Calculated properties

According to r2SCAN, BiP₃O₉ (bismuth metaphosphate) (space group P2₁/c) has a mean phonon frequency (Bi) of 99 cm-1, a mean phonon frequency (P) of 640 cm-1 and a mean phonon frequency (O) of 515 cm-1.

At the r2SCAN level, Cu₂HgGeTeS₃ (space group Cm) shows a mean phonon frequency of 168 cm-1, a Debye temperature of the mean phonon frequency of 322 K, a widest phonon gap of 41 cm-1, a zero point energy of 31.2 meV/atom and an isochoric specific heat at 298 K of 0.298 J/(g K).

At the r²SCAN+U level, MnGaTeO₆ (space group C2/c) shows a mean phonon frequency (Mn) of 246 cm-1, a mean phonon frequency (Ga) of 235 cm-1, a mean phonon frequency (Te) of 257 cm-1 and a mean phonon frequency (O) of 477 cm-1.

At the r2SCAN level, La₂ZnRhO₆ (space group P2₁/c) shows a mean phonon frequency of 294 cm-1, a Debye temperature of the mean phonon frequency of 565 K, a widest phonon gap of 35 cm-1, a zero point energy of 54.7 meV/atom and an isochoric specific heat at 298 K of 0.380 J/(g K).

At the r2SCAN level, SmPd₂Al₃ (space group P6/mmm) shows a mean phonon frequency (Sm) of 102 cm-1, a mean phonon frequency (Pd) of 118 cm-1 and a mean phonon frequency (Al) of 257 cm-1.

At the r2SCAN level, Ag3Sb (space group Pmmn) shows a mean phonon frequency (Ag) of 79 cm-1 and a mean phonon frequency (Sb) of 93 cm-1.

According to r2SCAN, Cu2MgSiS4 (space group Pmn21) has a mean phonon frequency (Cu) of 116 cm-1, a mean phonon frequency (Mg) of 245 cm-1, a mean phonon frequency (Si) of 384 cm-1 and a mean phonon frequency (S) of 277 cm-1.

According to r²SCAN+U, Sr₃ZnNiO₆ (space group R3̄c) has a mean phonon frequency (Sr) of 154 cm-1, a mean phonon frequency (Zn) of 162 cm-1, a mean phonon frequency (Ni) of 356 cm-1 and a mean phonon frequency (O) of 396 cm-1.

According to r²SCAN+rVV10, UOBr₃ (uranium oxytribromide) (space group P4₂/mnm) has a mean phonon frequency (U) of 132 cm-1, a mean phonon frequency (O) of 312 cm-1 and a mean phonon frequency (Br) of 100 cm-1.

At the r2SCAN level, CuMgO2 (space group Cmme) shows a mean phonon frequency (Cu) of 213 cm-1, a mean phonon frequency (Mg) of 320 cm-1 and a mean phonon frequency (O) of 414 cm-1.

At the r2SCAN level, HfZrO₄ (HZO) (space group I4₁md) shows a mean phonon frequency (Hf) of 153 cm-1, a mean phonon frequency (Zr) of 218 cm-1 and a mean phonon frequency (O) of 433 cm-1.

According to r²SCAN+rVV10, LaCuSb₂ (space group P4/nmm) has a mean phonon frequency (La) of 109 cm-1, a mean phonon frequency (Cu) of 115 cm-1 and a mean phonon frequency (Sb) of 110 cm-1.